Simulation summary

| Compound | Case | Functional | Remark | Zn 2p BE shift vs. the defect-free film's Zn mean (average of 8 Zn sites) [eV] | Minimum Zn 2p core-level binding-energy shift over 8 Zn sites (relative to the Zn mean in the defect-free film) [eV] | Shift in Zn 2p core-electron binding energy (ΔCEBE) from the Zn average of the film without defects, maximum of 8 zinc sites [eV] |
|---|---|---|---|---|---|---|
| low-density non-crystalline InGaZnO₄ (mass density 5.53 g/cm³) | metal with a share of the trapped electrons at interstitial H (charge -1; with two electrons trapped on metals) | HSE06 ΔSCF on r2SCAN geometries | not checked against measurements; a learned potential made the glass; without the cell's charged background, about 0.2 eV higher per unit of positive charge; most sites may ionize in a larger cell; some sites include a lasting rearrangement of the glass; most sites are probably less stable than at charge +1 | -0.33 | -0.72 | -0.10 |